{"compound": "C2NbTa", "space_group": "R-3m", "method": "PBEsol", "average volume per atom [Å³/atom]": 11.0}
{"compound": "Cd2Ge3O12SnZn2", "space_group": "R3", "method": "MACE-MPA-0 (machine-learned potential)", "average volume per atom [Å³/atom]": 11.6}
{"compound": "In2AsP", "space_group": "P-4m2", "method": "r2SCAN+D3(BJ)", "average volume per atom [Å³/atom]": 26.7}
{"compound": "Ba2O6PbZr", "space_group": "P4/mmm", "method": "SevenNet-0 (machine-learned potential)", "average volume per atom [Å³/atom]": 15.9}